Simulation summary

| compound | symmetry | experimental value | method | result |
|---|---|---|---|---|
| PbIBr | No. 62 | - | r²SCAN+rVV10 | density 6.81 g/cm³; energy above competing phases -2 meV/atom; cohesive energy 2.91 eV/atom |
| Li4TeO5 | No. 2 | - | DFT (r2SCAN) | density 4.29 g/cm³; cohesive energy 4.19 eV/atom |
| TiMnRh4Al2 | P4/mmm | - | r²SCAN+rVV10 | density 8.63 g/cm³; cohesive energy 5.89 eV/atom; states at Fermi level 0.232 per eV per atom |
| AgAlCl4 | No. 82 | - | r²SCAN+rVV10 | density 2.88 g/cm³; energy above competing phases 11 meV/atom; cohesive energy 3.48 eV/atom |
| Sr2CoH5 | No. 107 | - | DFT-PBE | density 3.82 g/cm³; energy above competing phases 21 meV/atom; cohesive energy 2.91 eV/atom |
| Fe4Pt9Au3 | No. 221 | - | DFT (r2SCAN) | density 17.70 g/cm³; cohesive energy 5.21 eV/atom; states at Fermi level 0.414 per eV per atom |
| SrB2O4 | No. 15 | - | DFT-PBE | density 3.22 g/cm³; energy above competing phases -24 meV/atom; cohesive energy 6.51 eV/atom |
| TaCrP | No. 62 | - | DFT (r2SCAN) | density 10.86 g/cm³; energy above competing phases -5 meV/atom; cohesive energy 5.63 eV/atom; states at Fermi level 0.38 per eV per atom |
| Na3AlAs2 | No. 72 | density 2.8 g/cm³ (orthorhombic, calculated from lattice parameters, X-ray) | vdW-DF3-opt2 | density 2.84 g/cm³; energy above competing phases -32 meV/atom |
| AuMo3S6 | No. 187 | - | r²SCAN+rVV10 | density 6.34 g/cm³; energy above competing phases 80 meV/atom; cohesive energy 4.84 eV/atom; states at Fermi level 0.11 per eV per atom |
| MgV4O5 | No. 139 | - | DFT (r2SCAN) | density 5.21 g/cm³; energy above competing phases 44 meV/atom; cohesive energy 5.81 eV/atom |
| Mn3CrO8 | No. 164 | - | r²SCAN+rVV10 | density 5.17 g/cm³; energy above competing phases 79 meV/atom; cohesive energy 5.12 eV/atom |
| Nb2Ni6Be9Ga2 | No. 166 | - | DFT (r2SCAN) | density 6.42 g/cm³; energy above competing phases 146 meV/atom; cohesive energy 4.51 eV/atom; states at Fermi level 0.54 per eV per atom |
| FeNiB | No. 127 | - | DFT (r2SCAN) | density 7.83 g/cm³; energy above competing phases 70 meV/atom; cohesive energy 5.37 eV/atom; states at Fermi level 0.68 per eV per atom |
| NaLiSiF6 | No. 163 | - | DFT-PBE | density 2.65 g/cm³; energy above competing phases -7 meV/atom; cohesive energy 4.69 eV/atom |
| KZnP | No. 194 | - | r²SCAN+rVV10 | density 3.16 g/cm³; energy above competing phases -103 meV/atom; cohesive energy 2.63 eV/atom |